Simulation summary

Task: estimate the HSE06 hybrid DFT result for the yttrium silver tungsten oxide YAgW2O8 (space group C2/m, no. 12).
Answer: calculated energy band gap 4.61 eV

Task: estimate the HSE06 hybrid DFT result for Tl2SiSe3 (space group P-1, no. 2).
Answer: calculated energy band gap 2.21 eV
Experimentally, Tl2SiSe3 (phase not stated) has a band gap of 2.1 eV.

Task: estimate the DD-RSH-CAM with spin-orbit coupling result for CaGeO3 wollastonite.
Answer: calculated energy band gap 7.67 eV

Q: What does HSE06 hybrid DFT give for the holmium platinum telluride Ho5Pt2Te2 (space group Cmcm, no. 63) (remark: 4f levels left out)?
A: The calculated energy band gap is 0.00 eV.